We ran DFT (r2SCAN) on Fe substituting for Al in Y3AlO in R-3m (1 in 7) (remark: doubtful) and found that its net spin moment of the cell is 1.386 μB.

We ran hybrid DFT (HSE06) on Bi substituting for Pu in Rb2PuCl6 in P-3m1 (16.7% Bi) and found that its net spin moment of the cell is 19 μB and its largest spin moment on one atom is 4.239 μB.

When Ge at the N position in β-strontium carbodiimide (site fraction 1/16) is calculated with DFT-PBEsol, the net spin moment of the cell is 1 μB and the largest spin moment on one atom is 0.098 μB.

We ran DFT-PBEsol on Cl substituting for S in Mg2AgGaS4 in I-42m (1 in 16) (remark: doubtful: two programs disagree under PBEsol) and found that its net spin moment of the cell is 0.923 μB and its largest spin moment on one atom is 0.280 μB.

When Cd at the W position in triclinic cupric tungstate (site fraction 1/4) is calculated with SCAN+rVV10 (remark: not the ground state), the net spin moment of the cell is 2 μB and the largest spin moment on one atom is 0.977 μB.

We ran DFT (r2SCAN) on the neutral Sn vacancy in Sn2Co2CuAg3 in R-3m (supercell size: 32 atoms) (remark: doubtful) and found that its net spin moment of the cell is 13.24 μB.

We ran DFT (r2SCAN) on the neutral F vacancy (site 2 of 3) in Y2CsF7 in Cmmm (supercell size: 40 atoms) and found that its net spin moment of the cell is 1 μB and its largest spin moment on one atom is 0.055 μB.

When Ag at the Sr position in SrBa2TeO6 in R-3 (site fraction 1/4) is calculated with PBEsol+SOC, the net spin moment of the cell is 0.982 μB, the largest spin moment on one atom is 0.320 μB and the largest orbital moment on one atom, in size is 0.093 μB.

When Si at the P position (site 2 of 2) in Al7P2As3Sb2 in R3m (site fraction 1/8) is calculated with DFT (LDA) (remark: doubtful), the net spin moment of the cell is 0.000 μB and the largest spin moment on one atom is 0.000 μB.

When P at the Se position (site 2 of 2) in PtSn4S8Se2 in Cm (site fraction 1/4) is calculated with DFT (LDA), the net spin moment of the cell is 0.984 μB and the largest spin moment on one atom is 0.176 μB.

When P substituting for C in Cs2MnFeC6N6 in I4/mmm (1 in 12) is calculated with hybrid DFT (HSE06) (remark: doubtful), the net spin moment of the cell is 1 μB and the largest spin moment on one atom is 1.048 μB.

We ran r²SCAN+D3(BJ)-ATM on Se at the Br position in VSnInBr6 in P312 (site fraction 1/18) (remark: doubtful: the moment doesn't fit the electron count, so bands are partly filled on this k-mesh) and found that its net spin moment of the cell is 5.161 μB and its largest spin moment on one atom is 2.286 μB.

We ran r²SCAN+rVV10 on the neutral Na vacancy (site 2 of 2) in PbCdNa2O4 in P2/m (supercell size: 32 atoms) and found that its net spin moment of the cell is 1 μB and its largest spin moment on one atom is 0.128 μB.

When a neutral O vacancy in Ba2LaRuO6 in R-3 (30-atom cell) is calculated with r²SCAN+D3(BJ) (remark: not the ground state), the net spin moment of the cell is 7 μB and the largest spin moment on one atom is 1.638 μB.

We ran DFT-PBEsol on a neutral Li-on-Ti antisite defect (6-fold site) in Ti2FeLiO6 in R3 (supercell size: 40 atoms) (remark: not the ground state; doubtful: the moment doesn't fit the electron count, so bands are partly filled on this k-mesh) and found that its net spin moment of the cell is 14.77 μB and its largest spin moment on one atom is 3.134 μB.

When C at the N position in MoNa5NO4 in Cmcm (site fraction 1/4) is calculated with DFT (r2SCAN), the net spin moment of the cell is 1 μB.

We ran LDA+U on the neutral O vacancy (5-fold site) in V2MnBaK2O8 in P-3m1 (supercell size: 28 atoms) and found that its net spin moment of the cell is 10 μB and its largest spin moment on one atom is 4.559 μB.

We ran mTASK on the neutral F vacancy in GaYF6 in Fm-3m (supercell size: 32 atoms) and found that its net spin moment of the cell is 1 μB and its largest spin moment on one atom is 0.377 μB.

We ran r²SCAN+D3(BJ) on the neutral K vacancy (site 1 of 2) in NaK2SbCl6 in R3 (supercell size: 30 atoms) and found that its net spin moment of the cell is 1 μB and its largest spin moment on one atom is 0.211 μB.

When Ru at the Ta position (site 4 of 4) in Ta6BaO16 in Amm2 (x_Ru = 8.33%) is calculated with DFT (r2SCAN), the net spin moment of the cell is 3 μB and the largest spin moment on one atom is 1.639 μB.

We ran r²SCAN+rVV10 on Hg at the Al position (4-fold site) in Ca2Al2O5 (C2A) in Ima2 (site fraction 1/8) (remark: doubtful: the moment doesn't fit the electron count, so bands are partly filled on this k-mesh) and found that its net spin moment of the cell is 0.778 μB and its largest spin moment on one atom is 0.126 μB.

When Cd substituting for Al (site 2 of 2) in InAl2N3 in R3 (1 in 8) is calculated with r²SCAN+D3(BJ)-ATM (remark: doubtful: the moment doesn't fit the electron count, so bands are partly filled on this k-mesh), the net spin moment of the cell is 0.750 μB and the largest spin moment on one atom is 0.207 μB.

We ran r²SCAN+D3(BJ)-ATM on a neutral O interstitial defect in IrCs3F6 in C2/m (supercell size: 30 atoms) and found that its net spin moment of the cell is 2 μB.

We ran DFT-PBEsol on Pb at the Ga position in Al2GaB2As5 in R3m (site fraction 1/4) (remark: doubtful: the moment doesn't fit the electron count, so bands are partly filled on this k-mesh) and found that its net spin moment of the cell is 0.556 μB and its largest spin moment on one atom is 0.095 μB.